When the initial uptake of bis(ethylcyclopentadienyl)ruthenium after the inhibitor aniline (100 Pa; a layer with a one-molecule gap in each cell wherever it stays) on clean Mo(110) vs. methylated amorphous SiO2 as a proxy for SiOCH, with Si-CH3 and OH densities of 2.8 and 1.4 nm⁻² (precursor at 10 Pa) is calculated with transition-state theory on rev-vdW-DF2//r2SCAN+rVV10 (no better than guessing on published processes) (remark: this method missed its lab check on sticking probabilities; first steps on ideal surfaces, not a film's selectivity; one patch of a glass that a learned potential made; the limits are for a further step that takes 1 s or no time; the slab may have a lower form; this approach missed its lab check on selectivity; uptake on SiOCH is rough), the minimum log10 ratio of the uptake rate on Mo(110) to that on SiOCH at 150 °C is 19.1 and the upper limit of the common logarithm of the uptake rate on Mo(110) divided by that on SiOCH, 150 °C is 22.0.